Simulation summary

formula	space group	system	theory	calculated energy gap [eV]
BaCu$_2$O$_3$	Cmmm, no. 65	+1% biaxial strain in the (001) plane	vdW-DF-C09	0.0
AuAg$_2$Sn$_4$	C2/m, no. 12	+3% biaxial strain in the (001) plane, other dimensions held	HSE06	0.0